Within HSE06, a neutral Sn interstitial in CdSnSe2 (P-1) (24-atom cell, from the pure elements) (remark: doubtful: it includes the strain energy of another functional's geometry) is found to have a formation energy of 2.33 eV.
The (11-20) surface of MgTi3O6 (R-3) (7.7 Å film) was studied in LDA (remark: doubtful: it includes the strain energy of another functional's geometry), where its surface energy equals 1.57 J m-2.
Within HSE06, TiRuSi (Pnma) (remark: doubtful: it includes the strain energy of another functional's geometry) is found to have an E_form of -1.01 eV atom⁻¹.
Within HSE06, a Re dopant on a Pd site in MoSi2-type Ti2Pd (I4/mmm) (sublattice concentration 1/9) is found to have an average DOS within approximately ±0.4 eV of the Fermi level of 0.508 states/eV per atom.
Pb substituting for Ta in TaNb2VN4 (Pmm2) (1 in 4) was studied in PET-MAD-S 1.6 (machine-learned potential), where its substitution energy equals 7.48 eV.
Within PBEsol, PtPd4Bi (C2/m) is found to have a bulk elastic modulus of 180 GPa.
Within HSE06, the (110) surface of AuInSn (F-43m) (7.0 Å film) is found to have a workfunction of 4.30 eV.
A neutral Ca vacancy in Ca2IrO4 (Cmmm) (28-atom supercell) was studied in r²SCAN, where its average outward movement of the atoms coordinating the defect site equals 0.123 angstrom and its maximum host-atom displacement equals 0.218 angstrom.
Within r²SCAN, a neutral U vacancy in USbTe (P4/nmm) (24-atom host supercell, chemical potentials taken from the elemental phases) (remark: doubtful: it includes the strain energy of another functional's geometry) is found to have a formation energy of 3.27 eV.
Within r2SCAN+SOC, Zr6N6Te2S (P-31m) is found to have an E_form of -1.72 eV atom⁻¹.
ordered In0.4Al0.6P0.6Sb0.4 (11-20) (R3m) (6.2 Å thick) was studied in r²SCAN, where its mean nearest-neighbour (NN) spacing equals 2.503 angstrom, its slab thickness between the outermost nuclei equals 5.331 angstrom and its minimum atomic pair distance r_min equals 2.320 angstrom.
Within HSE06, the (10-10) surface of Al5Si (P-62m) (8.4 Å film) (remark: doubtful: it includes the strain energy of another functional's geometry) is found to have a surface energy of 1.01 J m-2.
Within PBEsol, a neutral V vacancy in CaCo3V4O12 (Im-3) (40-atom cell, from the pure elements) (remark: doubtful) is found to have a formation energy of 5.01 eV.
Within r2SCAN+D3(BJ), a Ge dopant on a Te site in PtTe (R-3m) (sublattice concentration 1/14) is found to have an average DOS within approximately ±0.4 eV of the Fermi level of 0.424 states/eV per atom.
Cu5Zn2Al (I4/mmm) was studied in PET-MAD-S 1.6 (machine-learned potential), where its bulk elastic modulus equals 121 GPa.
CuIn (100) (I4/m) (4.7 Å thick) was studied in r²SCAN, where its workfunction equals 4.24 eV.
A neutral Se-on-S antisite in a sheet of ZnPSeS2 (30-atom cell) was studied in LDA, where its ionization energy equals 5.90 eV.
Within LDA, TlAsSe3 (100) (P21) (19.1 Å thick) is found to have a calculated smallest direct gap of 0.898 eV.
Ta5Nb (R-3m) was studied in MACE-MPA-0 (machine-learned potential), where its E_form equals 0.15 eV atom⁻¹.
Within PBEsol, Fe4Co6NiPd5 (P-1) (remark: doubtful: the cells may differ in a second way, such as a distortion that only some of them made, so their differences needn't come from the stated change) is found to have a ΔE_mix vs. C2/m Fe2Co3Ni3 and C2/m Fe2Co3Pd3 of 12.02 meV per atom.
Within PBEsol, LaRuIn (10-10) (P-62m) (19.3 Å thick) is found to have a workfunction of 2.88 eV.
ScAlGeSe (I-4m2) was studied in r²SCAN, where its V/N equals 20.2 A^3/atom.
NaSO4 (001) (P-1) (11.5 Å thick) was studied in SOGGA, where its ionization energy equals 6.98 eV.
Within HSE06, a film, in (010) orientation, of HgGa2Se2 (~9 Å slab cut parallel to the {11-20} planes of the hexagonal parent structure) is found to have a calculated smallest direct gap of 1.498 eV.
Within HSE06, a Hf dopant on a Sb site in Cu3SbS4 (Pmn21) (sublattice concentration 1/4) is found to have an average DOS within approximately ±0.4 eV of the Fermi level of 0.301 states/eV per atom.
K2Mg2Si2O7 (P-31m) was studied in r²SCAN, where its calculated largest energy gap near the Fermi level equals 6.056 eV and its calculated HOMO-LUMO energy gap ΔEHL equals 6.056 eV.
Cu3AgGe2S6 (P1) was studied in HSE06 (remark: doubtful: it includes the strain energy of another functional's geometry), where its ΔE_mix vs. Imm2 Cu2GeS3 and Imm2 Ag2GeS3 equals 10.08 meV per atom.
Fr2Zn2Te3 (010) (C2/m) (4.5 Å thick) was studied in mBEEF (remark: doubtful: the cells may differ in a second way, such as a distortion that only some of them made, so their differences needn't come from the stated change), where its electron affinity (EA) equals 2.20 eV.
Within r²SCAN, Hf2NbMn8Al (P3m1) (remark: doubtful) is found to have an average DOS within approximately ±0.4 eV of the Fermi level of 0.852 states/eV per atom.
Al8N2P4SbAs (Fmm2) was studied in r²SCAN, where its E_form equals -0.62 eV atom⁻¹.
Within PBEsol, AgCuTeO (P4/nmm) (remark: doubtful) is found to have an average DOS within approximately ±0.2 eV of the Fermi level of 0.597 states/eV per atom.
Within SOGGA, Sc3Ru2Al (110) (P4/mmm) (6.9 Å thick) is found to have a workfunction of 4.16 eV.